DFT results

HSE06 (relaxed in HSE06) + transition-state theory with r²SCAN prefactors predicts that O-vacancy defect in low-density a-InGaZnO$_4$ (5.53 g cm⁻³) (N = 168 atoms, sample 8) (remark: a learned potential made the glass; not checked against measurements) has an Arrhenius E$_a$ of defect diffusivity D, charge +2, 100–400 °C of 1.22 eV and a log10 of the diffusion pre-exponential factor D$_0$ in cm²/s, charge state +2, 100 to 400 °C of -2.7.